Simulation summary

Task: estimate the optB88-vdW//rev-vdW-DF2 result for the reaction 3/2 [RhCl3]2(g) + 17/6 Si3H8(g) → Rh3Si4(s) + 9/2 SiCl2(g) + 34/3 H2(g) (remark: this method missed its lab check, putting depositions too far uphill).
Answer: ΔE_elec of reaction -11.20 eV, ΔG_rxn (200 °C, each gas at 1 bar) -17.84 eV, ΔG_rxn (300 °C, each gas at 1 bar) -19.07 eV and ΔG_rxn (400 °C, each gas at 1 bar) -20.30 eV

Q: What does r²SCAN+rVV10//rev-vdW-DF2 give for the reaction NiCl2(g) + SiH3Cl(g) → NiSi(s) + Cl2(g) + H2(g) + HCl(g) (remark: this method missed its lab check, putting depositions too far uphill)?
A: The ΔE_elec of reaction is 0.49 eV, the ΔG_rxn (200 °C, each gas at 1 bar) is 0.15 eV, the ΔG_rxn (300 °C, each gas at 1 bar) is 0.09 eV and the ΔG_rxn (400 °C, each gas at 1 bar) is 0.03 eV.

Task: estimate the RPBE//rev-vdW-DF2 result for the reaction Ti(N(CH3)2)3Cp(g) + 2 SiH3CH3(g) → TiSi2(s) + 7/5 CpH(g) + 3 CH3NCH2(g) + 29/5 H2(g) (remark: this method missed its lab check, putting depositions too far uphill).
Answer: ΔE_elec of reaction 5.02 eV, ΔG_rxn (200 °C, each gas at 1 bar) -0.30 eV, ΔG_rxn (300 °C, each gas at 1 bar) -1.22 eV and ΔG_rxn (400 °C, each gas at 1 bar) -2.14 eV

Task: estimate the r²SCAN+rVV10//rev-vdW-DF2 result for the reaction Ru(Me-amd)2(CO)2(g) + SiCl4(g) → RuSi(s) + 2 CH3NCCH2(g) + 1/4 C2H4(g) + 3/2 HCN(g) + 2 CO(g) + 4 HCl(g) + 1/2 NH3(g) (Me-amd: N,N'-dimethylacetamidinate) (remark: this method missed its lab check, putting depositions too far uphill).
Answer: ΔE_elec of reaction 10.46 eV, ΔG_rxn (200 °C, each gas at 1 bar) 3.67 eV, ΔG_rxn (300 °C, each gas at 1 bar) 2.44 eV and ΔG_rxn (400 °C, each gas at 1 bar) 1.21 eV

Q: What does r²SCAN+rVV10//rev-vdW-DF2 give for the reaction Rh(acac)(cod)(g) + 63/4 O2(g) → Rh(s) + 11 CO2(g) + 2 CO(g) + 19/2 H2O(g) (acac: acetylacetonate, cod: 1,5-cyclooctadiene) (remark: this method missed its lab check, putting depositions too far uphill)?
A: The ΔE_elec of reaction is -61.69 eV, the ΔG_rxn (200 °C, each gas at 1 bar) is -65.55 eV, the ΔG_rxn (300 °C, each gas at 1 bar) is -66.38 eV and the ΔG_rxn (400 °C, each gas at 1 bar) is -67.22 eV.

Task: estimate the RPBE//rev-vdW-DF2 result for the reaction Ru(Me-amd)2(CO)2(g) + 2 AlH3(N(CH3)3)(g) → Ru(s) + 2 AlH2(Me-amd)(g) + 2 N(CH3)3(g) + 2 CO(g) + H2(g) (Me-amd: N,N'-dimethylacetamidinate) (remark: this method missed its lab check, putting depositions too far uphill).
Answer: ΔE_elec of reaction -0.25 eV, ΔG_rxn (200 °C, each gas at 1 bar) -3.33 eV, ΔG_rxn (300 °C, each gas at 1 bar) -3.90 eV and ΔG_rxn (400 °C, each gas at 1 bar) -4.48 eV

Task: estimate the rev-vdW-DF2 result for the reaction 7/6 [Al(N(CH3)2)3]2(g) + TiCl4(g) → TiAl(s) + 4/3 AlCl3(g) + 7/2 HN(CH3)2(g) + 7/2 CH3NCH2(g) (remark: this method missed its lab check, putting depositions too far uphill).
Answer: ΔE_elec of reaction 8.07 eV, ΔG_rxn (200 °C, each gas at 1 bar) 2.62 eV, ΔG_rxn (300 °C, each gas at 1 bar) 1.58 eV and ΔG_rxn (400 °C, each gas at 1 bar) 0.55 eV

Q: What does optB88-vdW//rev-vdW-DF2 give for the reaction Mo((CH3)3CN)2(N(CH3)2)2(g) + 14 N2H4(g) → Mo(s) + HN(CH3)2(g) + CH3NCH2(g) + 8 HCN(g) + 22 NH3(g) (remark: this method missed its lab check, putting depositions too far uphill)?
A: The ΔE_elec of reaction is -6.79 eV, the ΔG_rxn (200 °C, each gas at 1 bar) is -20.78 eV, the ΔG_rxn (300 °C, each gas at 1 bar) is -23.37 eV and the ΔG_rxn (400 °C, each gas at 1 bar) is -25.96 eV.

Q: What does RPBE//rev-vdW-DF2 give for the reaction 1/2 [Cu(iPr-amd)]2(g) + 2 Al(C2H5)3(g) → CuAl(s) + Al(iPr-amd)(C2H5)2(g) + 4 C2H4(g) + 2 H2(g) (iPr-amd: N,N'-diisopropylacetamidinate) (remark: this method missed its lab check, putting depositions too far uphill)?
A: The ΔE_elec of reaction is 0.83 eV, the ΔG_rxn (200 °C, each gas at 1 bar) is -2.45 eV, the ΔG_rxn (300 °C, each gas at 1 bar) is -3.02 eV and the ΔG_rxn (400 °C, each gas at 1 bar) is -3.58 eV.

Q: What does RPBE//rev-vdW-DF2 give for the reaction Ni(Me-amd)2(g) + 2 SiH4(g) → NiSi2(s) + 2 CH3NC(CH3)NCH2(g) + 5 H2(g) (Me-amd: N,N'-dimethylacetamidinate) (remark: this method missed its lab check, putting depositions too far uphill)?
A: The ΔE_elec of reaction is 0.52 eV, the ΔG_rxn (200 °C, each gas at 1 bar) is -2.24 eV, the ΔG_rxn (300 °C, each gas at 1 bar) is -2.72 eV and the ΔG_rxn (400 °C, each gas at 1 bar) is -3.21 eV.

Q: What does rev-vdW-DF2 give for MoBr4(g) + 8 SiH3Cl(g) → MoSi2(s) + 2 SiBr2(g) + 4 SiCl2(g) + 12 H2(g) (remark: this method missed its lab check, putting depositions too far uphill)?
A: The ΔE_elec of reaction is 3.82 eV, the ΔG_rxn (200 °C, each gas at 1 bar) is -1.92 eV, the ΔG_rxn (300 °C, each gas at 1 bar) is -2.98 eV and the ΔG_rxn (400 °C, each gas at 1 bar) is -4.05 eV.

Q: What does optB88-vdW//rev-vdW-DF2 give for the reaction TiBr4(g) + 13 AlH(CH3)2(g) → Al3Ti(s) + 6 Al(CH3)3(g) + 4 Al(CH3)2Br(g) + 13/2 H2(g) (remark: this method missed its lab check, putting depositions too far uphill)?
A: The ΔE_elec of reaction is -6.69 eV, the ΔG_rxn (200 °C, each gas at 1 bar) is -6.68 eV, the ΔG_rxn (300 °C, each gas at 1 bar) is -6.74 eV and the ΔG_rxn (400 °C, each gas at 1 bar) is -6.80 eV.

Q: What does r²SCAN+rVV10//rev-vdW-DF2 give for the reaction Ir(acac)3(g) + 11/6 (CH3)3CNH2(g) → Ir(s) + 6 CH3C(CH2)OH(g) + 5/6 CH3CCH(g) + 11/6 HCN(g) (acac: acetylacetonate) (remark: this method missed its lab check, putting depositions too far uphill)?
A: The ΔE_elec of reaction is 8.66 eV, the ΔG_rxn (200 °C, each gas at 1 bar) is 3.14 eV, the ΔG_rxn (300 °C, each gas at 1 bar) is 2.10 eV and the ΔG_rxn (400 °C, each gas at 1 bar) is 1.07 eV.

Q: What does r²SCAN+rVV10//rev-vdW-DF2 give for the reaction 4 CoAl(s) + Co(Me-amd)2(g) → 4 AlN(s) + 5 Co(s) + 7/2 C(s) + 9/2 CH4(g) (Me-amd: N,N'-dimethylacetamidinate) (remark: this method missed its lab check, putting depositions too far uphill)?
A: The ΔE_elec of reaction is -12.93 eV, the ΔG_rxn (200 °C, each gas at 1 bar) is -14.71 eV, the ΔG_rxn (300 °C, each gas at 1 bar) is -14.99 eV and the ΔG_rxn (400 °C, each gas at 1 bar) is -15.27 eV.

Task: estimate the r²SCAN+rVV10//rev-vdW-DF2 result for the reaction TaCp(CO)4(g) + 3/2 [Al(N(CH3)2)3]2(g) → Al3Ta(s) + CpH(g) + 9 CH3NCH2(g) + 4 CO(g) + 4 H2(g) (remark: this method missed its lab check, putting depositions too far uphill).
Answer: ΔE_elec of reaction 20.18 eV, ΔG_rxn (200 °C, each gas at 1 bar) 6.90 eV, ΔG_rxn (300 °C, each gas at 1 bar) 4.52 eV and ΔG_rxn (400 °C, each gas at 1 bar) 2.15 eV

Task: estimate the r²SCAN+rVV10//rev-vdW-DF2 result for the reaction 2 TiSi(s) + Si2H6(g) → 2 TiSi2(s) + 3 H2(g) (remark: not checked against measurements).
Answer: ΔE_elec of reaction -0.53 eV, ΔG_rxn (200 °C, each gas at 1 bar) -1.56 eV, ΔG_rxn (300 °C, each gas at 1 bar) -1.75 eV and ΔG_rxn (400 °C, each gas at 1 bar) -1.94 eV

Q: What does rev-vdW-DF2 give for the reaction 5/2 TiAl(s) + AlI3(g) → 7/4 TiAl2(s) + 3/4 TiI4(g) (remark: this method missed its lab check, putting depositions too far uphill)?
A: The ΔE_elec of reaction is -0.89 eV, the ΔG_rxn (200 °C, each gas at 1 bar) is -0.61 eV, the ΔG_rxn (300 °C, each gas at 1 bar) is -0.55 eV and the ΔG_rxn (400 °C, each gas at 1 bar) is -0.50 eV.

Q: What does RPBE//rev-vdW-DF2 give for the reaction 3 MoI4(g) + 7 SiHCl3(g) + H2(g) → Mo3Si(s) + 6 SiCl2I2(g) + 9 HCl(g) (remark: this method missed its lab check, putting depositions too far uphill)?
A: The ΔE_elec of reaction is 2.16 eV, the ΔG_rxn (200 °C, each gas at 1 bar) is -0.14 eV, the ΔG_rxn (300 °C, each gas at 1 bar) is -0.59 eV and the ΔG_rxn (400 °C, each gas at 1 bar) is -1.04 eV.

Task: estimate the optB88-vdW//rev-vdW-DF2 result for the reaction RhH(PF3)4(g) + Al(C2H5)3(g) → RhAl(s) + 4 PF3(g) + 3 C2H4(g) + 2 H2(g) (remark: this method missed its lab check, putting depositions too far uphill).
Answer: ΔE_elec of reaction 2.44 eV, ΔG_rxn (200 °C, each gas at 1 bar) -2.88 eV, ΔG_rxn (300 °C, each gas at 1 bar) -3.85 eV and ΔG_rxn (400 °C, each gas at 1 bar) -4.80 eV

Task: estimate the r²SCAN+rVV10//rev-vdW-DF2 result for the reaction Ir(s) + O2(g) → IrO2(s) (remark: not checked against measurements).
Answer: ΔE_elec of reaction -2.98 eV, ΔG_rxn (200 °C, each gas at 1 bar) -1.98 eV, ΔG_rxn (300 °C, each gas at 1 bar) -1.78 eV and ΔG_rxn (400 °C, each gas at 1 bar) -1.58 eV

Q: What does RPBE//rev-vdW-DF2 give for the reaction Co(EtCp)2(g) → Co(s) + 5/3 cyclo[C(CHCH3)CHCHCHCH](g) + 7/6 C2H4(g) (remark: this method missed its lab check, putting depositions too far uphill)?
A: The ΔE_elec of reaction is 1.32 eV, the ΔG_rxn (200 °C, each gas at 1 bar) is -0.35 eV, the ΔG_rxn (300 °C, each gas at 1 bar) is -0.66 eV and the ΔG_rxn (400 °C, each gas at 1 bar) is -0.98 eV.

Q: What does r²SCAN+rVV10//rev-vdW-DF2 give for the reaction Co(CH2CHCH2)(CO)3(g) + Si2H6(g) → CoSi2(s) + 1/2 C2H4(g) + C2H2(g) + 3 CO(g) + 7/2 H2(g) (remark: this method missed its lab check, putting depositions too far uphill)?
A: The ΔE_elec of reaction is 3.26 eV, the ΔG_rxn (200 °C, each gas at 1 bar) is -0.83 eV, the ΔG_rxn (300 °C, each gas at 1 bar) is -1.59 eV and the ΔG_rxn (400 °C, each gas at 1 bar) is -2.34 eV.

Task: estimate the r²SCAN+rVV10//rev-vdW-DF2 result for the reaction 4 Al3Ti(s) + TiCpCl3(g) → AlCl3(s) + 5 TiC(s) + 11 Al(s) + 5/2 H2(g) (remark: this method missed its lab check, putting depositions too far uphill).
Answer: ΔE_elec of reaction -3.48 eV, ΔG_rxn (200 °C, each gas at 1 bar) -4.70 eV, ΔG_rxn (300 °C, each gas at 1 bar) -4.83 eV and ΔG_rxn (400 °C, each gas at 1 bar) -4.95 eV

Q: What does rev-vdW-DF2 give for the reaction 3/4 Ni2Si(s) + SiH3Cl(g) → 3/2 NiSi(s) + 1/4 SiCl4(g) + 3/2 H2(g) (remark: not checked against measurements)?
A: The ΔE_elec of reaction is -0.48 eV, the ΔG_rxn (200 °C, each gas at 1 bar) is -0.79 eV, the ΔG_rxn (300 °C, each gas at 1 bar) is -0.85 eV and the ΔG_rxn (400 °C, each gas at 1 bar) is -0.90 eV.